Simulation summary

Formula & Case & Functional & Remark & Result \\
\hline
gaseous Zr(NMe2)(OH)3 & name: (dimethylamido)trihydroxozirconium & ωB97M-V//ωB97X-D3(BJ) & - & N 2p share of the orbital emptied by vertical ionization 67 %; H 1s share of the orbital emptied by vertical ionization 17 %; Zr 4d share of the orbital emptied by vertical ionization 7 %; root-mean-square radius of the orbital emptied by vertical ionization 1.6 Å \\
amorphous In-Ga-Zn oxide (In:Ga:Zn = 2:3:1) & Ga atom (neighbours O at 1.84, 1.84, 1.86 and 1.87 Å; nearest metal Ga at 2.91 Å; 2.25 Å from the defect) at an O vacancy (charge +2; the missing O was bonded to 1 In and 2 Ga; nearest metals Ga at 2.2 Å, In at 2.3 Å, Ga at 2.4 Å, Ga at 3.4 Å and Zn at 3.5 Å) & LAK ΔSCF on r²SCAN geometries & not checked against measurements; a learned potential made the glass; without the cell's charged background, about 0.2 eV higher per unit of positive charge & core-level Ga 2p binding-energy shift (relative to its element's mean in the defect-free film) 0.29 eV \\